{"compound": "BiSb4S8", "space_group": "F-43m, cubic", "method": "r2SCAN+rVV10", "net magnetization [μ_B/atom]": 0.00}
{"compound": "Al2SiO5", "space_group": "I4_1/amd, tetragonal", "method": "PBEsol", "net magnetization [μ_B/atom]": 0.00}
{"compound": "Fe3Co2Rh3", "space_group": "R-3m", "method": "r²SCAN", "net magnetization [μ_B/atom]": 2.07}
{"compound": "TiNb2S9", "space_group": "P2_1/m, monoclinic", "method": "vdW-DF-cx", "net magnetization [μ_B/atom]": 0.00}
{"compound": "Hf2CI2", "space_group": "P-3m1", "method": "r²SCAN", "net magnetization [μ_B/atom]": 0.00}
{"compound": "CaRh2As2", "space_group": "I4/mmm, tetragonal", "method": "revTPSS", "net magnetization [μ_B/atom]": 0.00}
{"compound": "NaC6", "space_group": "P2/m, monoclinic", "method": "r²SCAN", "net magnetization [μ_B/atom]": 0.00}
{"compound": "Pb2PoTe", "space_group": "P4/mmm, tetragonal", "method": "r2SCAN+rVV10", "net magnetization [μ_B/atom]": 0.00}
{"compound": "ZnGaAlSiAs4", "space_group": "I-4", "method": "r2SCANh", "net magnetization [μ_B/atom]": 0.00}
{"compound": "BaCaHgSb2", "space_group": "Cmc2_1, orthorhombic", "method": "r2SCAN+rVV10", "net magnetization [μ_B/atom]": 0.00}
{"compound": "CaMgMn2O4", "space_group": "Pmn2_1, orthorhombic", "method": "r²SCAN", "net magnetization [μ_B/atom]": 0.00}
{"compound": "V3Co2PN", "space_group": "P4/mmm, tetragonal", "method": "r²SCAN", "net magnetization [μ_B/atom]": 0.53}
{"compound": "BaLaNb2O3N3", "space_group": "Pmc2_1, orthorhombic", "method": "r2SCANh", "net magnetization [μ_B/atom]": 0.00}
{"compound": "Li2CuP", "space_group": "F-43m, cubic", "method": "r2SCAN+rVV10", "net magnetization [μ_B/atom]": 0.00}
{"compound": "WAl2C2", "space_group": "P-6m2, hexagonal", "method": "r²SCAN", "net magnetization [μ_B/atom]": 0.00}
{"compound": "Ba5La3Zn3TaO15", "space_group": "P6_3mc, hexagonal", "method": "r²SCAN", "net magnetization [μ_B/atom]": 0.00}
{"compound": "copper metaborate CuB2O4", "method": "r²SCAN", "remark": "the magnetic order is undecided", "net magnetization [μ_B/atom]": 0.10}
{"compound": "Y2AsSe", "space_group": "P4/mmm, tetragonal", "method": "r2SCAN+rVV10", "net magnetization [μ_B/atom]": 0.00}
{"compound": "Be2GeS4", "space_group": "I-4, tetragonal", "method": "r2SCAN+rVV10", "net magnetization [μ_B/atom]": 0.00}
{"compound": "BaCa2Ge3O9", "space_group": "P-1, triclinic", "method": "r²SCAN", "net magnetization [μ_B/atom]": 0.00}
{"compound": "HfIr3H", "space_group": "Pm-3m", "method": "r²SCAN", "net magnetization [μ_B/atom]": 0.00}
{"compound": "Pd2Cu5Be5", "space_group": "P4/mmm, tetragonal", "method": "r²SCAN", "net magnetization [μ_B/atom]": 0.00}
{"compound": "TiTaO3N", "space_group": "P212121", "method": "r²SCAN", "net magnetization [μ_B/atom]": 0.00}
{"compound": "CrRu3B8", "space_group": "Pmm2", "method": "PBEsol", "net magnetization [μ_B/atom]": 0.00}
{"compound": "pyrochlore Dy2Ti2O7", "method": "r²SCAN", "remark": "4f moments left out", "net magnetization [μ_B/atom]": 0.00}
{"compound": "CoO(OH)", "space_group": "R3m", "method": "r²SCAN", "net magnetization [μ_B/atom]": 0.00}
{"compound": "wurtzite InSb", "method": "r2SCAN+rVV10", "net magnetization [μ_B/atom]": 0.00}
{"compound": "CsZn2SiAs3", "space_group": "P4_2/mmc, tetragonal", "method": "r²SCAN", "net magnetization [μ_B/atom]": 0.00}
{"compound": "Ti3NbN4", "space_group": "P-3m1, trigonal", "method": "r²SCAN", "net magnetization [μ_B/atom]": 0.00}
{"compound": "ordered Mg0.2Zn0.8O", "space_group": "Cmc2_1, orthorhombic", "method": "r²SCAN", "net magnetization [μ_B/atom]": 0.00}
{"compound": "Sb3BO6", "space_group": "P2_1, monoclinic", "method": "HSE06", "net magnetization [μ_B/atom]": 0.00}
{"compound": "W3Al", "space_group": "Pm-3n, cubic", "method": "r²SCAN", "net magnetization [μ_B/atom]": 0.00}